Calculated properties

Within r2SCAN, the (010) surface of orthorhombic Hf<sub>3</sub>CoPd<sub>2</sub>Ge<sub>3</sub> (#38) (d<sub>slab</sub> = 17.7 Å) is found to have a vacuum work function of 3.66 eV. Within PBEsol, the (001) surface of NaCl-type ThSb (d<sub>slab</sub> = 18.9 Å) is found to have a density of states N(E) averaged over approximately E<sub>F</sub> ± 0.2 eV of 0.790 states/eV per atom.